Computed values

We ran DFT-HSE06 on the (110) face of TiNbRu₂ intermetallic [P4/mmm] (slab thickness = 8.6 Å) (remark: doubtful: it includes the strain energy of another functional's geometry) and found that its surface energy is 2.5 J/m2.